Simulation summary

compound; symmetry; functional; remark; enthalpy of formation [eV per atom]; measured
TaCo2Cu; P3m1; PW91; doubtful: it includes the strain energy of another functional's geometry; 0.3; -
Ba2 Cr1 O6 Ti1; P4/mmm, #123; PBE; -; -2.7; -
Se4 Sn1 Zr1; Cmmm, #65; revTPSS; doubtful: it includes the strain energy of another functional's geometry; -0.7; -
F1 K2 Te2 Y1; Cmmm, #65; PET-MAD-S 1.6 (machine-learned potential); -; -1.9; -
Nb4RuAlC2; P-3m1; r2SCAN; -; -0.5; -
C3 Ge1 Si4; P-4m2, #115; r2SCAN; doubtful: it includes the strain energy of another functional's geometry; 0.0; -
ScAlO3; R32; LDA; doubtful: it includes the strain energy of another functional's geometry; -3.6; -
Cd1 K2 Sb2 Sr1; Pmc2_1, #26; PBE; doubtful: it includes the strain energy of another functional's geometry; -0.6; -
cadmium(II) chloride; Fm-3m, #225; PBE+D3(BJ); -; -1.0; CdCl2 (R-3m): formation enthalpy -389 kJ/mol (298 K)
S1 Se1 Sn1; Imma, #74; r²SCAN+rVV10; doubtful: it includes the strain energy of another functional's geometry; -0.5; -
cesium tetrabromopalladate(II); P4/mmm, #123; RPBE; -; -1.3; -
indium monosulfide; C2/m, #12; rev-vdW-DF2; doubtful: it includes the strain energy of another functional's geometry; -0.6; InS (Pnnm): formation enthalpy -33.6 kcal/mol, or -0.729 eV/atom (298 K, combustion calorimetry)